First-principles data

| compound | functional | entropy of activation at 298 K and 1 bar (singlet pathway, from separated reactants) [J/(mol K)] | vibrational zero-point component of Δ‡H on the singlet PES referenced to the separated reactants [kJ/mol] |
|---|---|---|---|
| the gas-phase protolysis MoO2(NH2)Cl + NH3 → MoO2(NH2)2 + HCl | ωB97X-D3(BJ) | -146.5 | -6.1 |